- monoclinic Rb2NpPuSe4 (P2/m): r2SCAN+rVV10 electron density of states mass 6.9 m_e, effective density of conduction states at 300 K 4.6e+20 per cm³, distance to the next conduction band of its spin 0.10 eV, distance to the conduction bottom of the other spin 0.98 eV, hole mass 0.93 m_e, hole density of states mass 1.2 m_e
- triclinic RbKSiOSeS (P-1): r2SCAN+rVV10 electron density of states mass 0.39 m_e, effective density of conduction states at 300 K 6.2e+18 per cm³, distance to the next conduction band 0.67 eV, hole mass 3.1 m_e, hole density of states mass 5.5 m_e, effective density of valence states at 300 K 3.3e+20 per cm³
- orthorhombic BaCaZr2O6 (Imm2): r²SCAN electron density of states mass 1.3 m_e, effective density of conduction states at 300 K 3.8e+19 per cm³, distance to the next conduction band 0.00 eV, hole mass 2.5 m_e, hole density of states mass 4.7 m_e, effective density of valence states at 300 K 2.6e+20 per cm³
- monoclinic Ac2NiRhO6 (P21/c): r2SCAN+U electron density of states mass 14 m_e, effective density of conduction states at 300 K 1.4e+21 per cm³, distance to the next conduction band of its spin 0.00 eV, hole mass 9.5 m_e, hole density of states mass 10 m_e, effective density of valence states at 300 K 8.5e+20 per cm³